{"compound": "Ca2AuCu intermetallic", "space_group": "P4/mmm", "system": "silver replacing copper, 1 of 8 replaced", "method": "SevenNet-l3i5 (machine-learned potential)", "substitution energy [eV]": -0.48}
{"compound": "calcium gold silicide (Ca5AuSi2)", "space_group": "Fmmm", "system": "sodium replacing calcium (site 2 of 3), 1 of 20 replaced", "method": "MS-B86bl", "remark": "doubtful: it includes the strain energy of another functional's geometry", "substitution energy [eV]": 0.93}
{"compound": "Ca2Pt3PdSi4", "space_group": "C222", "system": "Sb substituting for Si (site 2 of 3), 1 in 12", "method": "OFR2", "remark": "doubtful: it includes the strain energy of another functional's geometry", "substitution energy [eV]": 1.09}
{"compound": "Lu2Ir2O7", "space_group": "Fd-3m", "system": "P substituting for O (next to 4 Lu), 1 in 28", "method": "vdW-DF", "remark": "doubtful: it includes the strain energy of another functional's geometry", "substitution energy [eV]": 8.68}
{"compound": "V2PdCu intermetallic", "space_group": "P4/mmm", "system": "silver replacing copper, 1 of 8 replaced", "method": "PET-OMAD-S (machine-learned potential)", "substitution energy [eV]": 0.88}
{"compound": "MgTa2O6", "space_group": "P42/mnm", "system": "Sn substituting for Ta, 1 in 8", "method": "HSE06", "remark": "doubtful: it includes the strain energy of another functional's geometry", "substitution energy [eV]": 7.50}
{"compound": "Pb3S2Se", "space_group": "P4/mmm", "system": "Al substituting for Pb (next to 5 S and 1 Se), 1 in 12", "method": "PET-OMAD-S (machine-learned potential)", "substitution energy [eV]": -0.55}
{"compound": "zirconium platinum germanide (ZrPtGe)", "space_group": "P6_3mc", "system": "tin replacing germanium, 1 of 12 replaced", "method": "r2SCAN+SOC", "remark": "doubtful: it includes the strain energy of another functional's geometry", "substitution energy [eV]": 0.44}